{"formula": "HfCoCuSi2", "sg": "I-4m2", "case": "with the lattice vectors of HfRhCuSi2", "xc": "PBEsol", "softest optical mode frequency at q = 0 (negative if unstable) [cm^-1]": 109.2}
{"formula": "Al4Sb3As", "sg": "R-3m", "case": "at 6 GPa", "xc": "HSEsol", "softest optical mode frequency at q = 0 (negative if unstable) [cm^-1]": 63.15}
{"formula": "KGaSnSeS3", "sg": "P1", "xc": "PBEsol", "softest optical mode frequency at q = 0 (negative if unstable) [cm^-1]": 57.03, "ε∞ (isotropic average)": 5.205, "long-wavelength refractive index n∞ averaged over polarisation directions": 2.281}
{"formula": "CsMg4Bi3", "sg": "P4/mmm", "xc": "HSE03", "softest optical mode frequency at q = 0 (negative if unstable) [cm^-1]": 36.43}
{"formula": "aluminum trichloride", "sg": "R-3", "case": "at 6 GPa", "xc": "r2SCAN+D3(BJ)", "softest optical mode frequency at q = 0 (negative if unstable) [cm^-1]": 142.7}
{"formula": "Li2CdSiSe4", "sg": "I-4", "xc": "HSE06", "softest optical mode frequency at q = 0 (negative if unstable) [cm^-1]": 60.84}
{"formula": "Ga2Al2As3Sb", "sg": "R3m", "xc": "PBEsol", "softest optical mode frequency at q = 0 (negative if unstable) [cm^-1]": 43.51, "lattice thermal conductivity (κxx + κyy + κzz)/3 at 300 K [W/mK]": 23.38, "300 K lattice thermal conductivity (LTC) transverse to the c axis [W/mK]": 27.70, "isotropic average of the lattice thermal conductivity tensor at 300 K in the absence of isotopic disorder [W/mK]": 23.69}
{"formula": "CdPbBr6", "sg": "R-3", "xc": "BEEF-vdW", "softest optical mode frequency at q = 0 (negative if unstable) [cm^-1]": 27.33}
{"formula": "Ca6Se3S2", "sg": "C2/m", "xc": "r²SCAN", "softest optical mode frequency at q = 0 (negative if unstable) [cm^-1]": 110.3}
{"formula": "alpha-cadmium(II) sulfate", "xc": "PBEsol", "softest optical mode frequency at q = 0 (negative if unstable) [cm^-1]": 62.78}
{"formula": "WPd3", "sg": "P6_3/mmc", "xc": "MACE-MPA-0 (machine-learned potential)", "softest optical mode frequency at q = 0 (negative if unstable) [cm^-1]": 75.26}
{"formula": "GaAl4P5", "sg": "I-4", "case": "(001) in-plane biaxial strain of -1.6%", "xc": "r²SCAN", "softest optical mode frequency at q = 0 (negative if unstable) [cm^-1]": 137.0, "lattice thermal conductivity (κxx + κyy + κzz)/3 at 300 K [W/mK]": 45.84, "300 K lattice thermal conductivity (LTC) transverse to the c axis [W/mK]": 45.87, "c-axis phonon thermal conductivity κph at T = 300 K [W/mK]": 45.80, "isotropic average of the lattice thermal conductivity tensor at 300 K in the absence of isotopic disorder [W/mK]": 46.91}
{"formula": "Ag2Cu2TiTe4", "sg": "I-42m", "xc": "HSE06", "softest optical mode frequency at q = 0 (negative if unstable) [cm^-1]": 43.74}
{"formula": "TaNb5As2P4", "sg": "Imm2", "case": "(001) in-plane biaxial strain of -2%", "xc": "PET-OMAD-S (machine-learned potential)", "softest optical mode frequency at q = 0 (negative if unstable) [cm^-1]": 54.65}
{"formula": "NbRuIr2", "sg": "P4/mmm", "xc": "PBEsol", "softest optical mode frequency at q = 0 (negative if unstable) [cm^-1]": 125.5, "ρab (phonon-limited, 300 K) [μΩ cm]": 9.581, "c-axis electron-phonon resistivity at 300 K [μΩ cm]": 8.603, "λe-ph": 0.344, "electron MFP at 300 K [nm]": 10.72}
{"formula": "Zn6ZrO8", "sg": "Fm-3m", "xc": "rigid-ion Morse (force field)", "softest optical mode frequency at q = 0 (negative if unstable) [cm^-1]": 55.49}
{"formula": "Rb2LiMoF6", "sg": "Fm-3m", "case": "with the lattice vectors of K2LiMoF6", "xc": "HSE06", "softest optical mode frequency at q = 0 (negative if unstable) [cm^-1]": 104.0}
{"formula": "BaCuZn2Ga", "sg": "Imm2", "xc": "MACE-MPA-0 (machine-learned potential)", "softest optical mode frequency at q = 0 (negative if unstable) [cm^-1]": 38.12}
{"formula": "In2Al3As2Sb3", "sg": "R3m", "case": "(0001) in-plane biaxial strain of -1.5%", "xc": "HSE06", "softest optical mode frequency at q = 0 (negative if unstable) [cm^-1]": 35.92}
{"formula": "Bi3InO", "sg": "Pm-3m", "xc": "MACE-MPA-0 (machine-learned potential)", "softest optical mode frequency at q = 0 (negative if unstable) [cm^-1]": -32.64}
{"formula": "CdZnSnSe4", "sg": "I-4", "xc": "r²SCAN", "softest optical mode frequency at q = 0 (negative if unstable) [cm^-1]": 58.75, "ε∞ (isotropic average)": 6.958, "long-wavelength refractive index n∞ averaged over polarisation directions": 2.638}
{"formula": "Ti2ZrS4Se2", "sg": "P3m1", "case": "(0001) in-plane biaxial strain of +1%", "xc": "rVV10", "softest optical mode frequency at q = 0 (negative if unstable) [cm^-1]": 22.93}
{"formula": "Cd4S3Te", "sg": "Amm2", "xc": "Stillinger-Weber (force field)", "softest optical mode frequency at q = 0 (negative if unstable) [cm^-1]": 73.69}
{"formula": "HgPtCl6", "sg": "C2/m", "case": "ε_[001] = +1.5%, uniaxial", "xc": "r2SCAN+D3(BJ)", "softest optical mode frequency at q = 0 (negative if unstable) [cm^-1]": 48.12}
{"formula": "Ta4AlSi", "sg": "I422", "xc": "PET-MAD-S 1.6 (machine-learned potential)", "softest optical mode frequency at q = 0 (negative if unstable) [cm^-1]": 95.65}
{"formula": "CaZn2PCl3", "sg": "Pm", "xc": "r²SCAN", "softest optical mode frequency at q = 0 (negative if unstable) [cm^-1]": 50.63}
{"formula": "CsRbTe2", "sg": "Pmc2_1", "case": "(001) in-plane biaxial strain of +2%", "xc": "HSE06", "softest optical mode frequency at q = 0 (negative if unstable) [cm^-1]": 26.24}
{"formula": "lanthanum hafnium oxide", "sg": "Fd-3m", "case": "with the lattice vectors of Lu2Hf2O7", "xc": "r²SCAN", "softest optical mode frequency at q = 0 (negative if unstable) [cm^-1]": 72.57, "ε∞ (isotropic average)": 4.408, "long-wavelength refractive index n∞ averaged over polarisation directions": 2.099, "ne − no": 0.000}
{"formula": "NaLi2As", "sg": "Fm-3m", "xc": "vdW-DF-cx", "softest optical mode frequency at q = 0 (negative if unstable) [cm^-1]": 143.6}
{"formula": "V3S2", "sg": "I4/mmm", "case": "at 6 GPa", "xc": "r2SCAN+D3(BJ)", "softest optical mode frequency at q = 0 (negative if unstable) [cm^-1]": 109.0}
{"formula": "NaY2AgSe4", "sg": "P2/m", "case": "-3% uniaxial strain along [010], other dimensions held", "xc": "r²SCAN", "softest optical mode frequency at q = 0 (negative if unstable) [cm^-1]": 20.67}
{"formula": "ZrMn2O6", "sg": "P-31m", "case": "at 2.5 GPa", "xc": "PBEsol", "remark": "not the ground state", "softest optical mode frequency at q = 0 (negative if unstable) [cm^-1]": 197.1}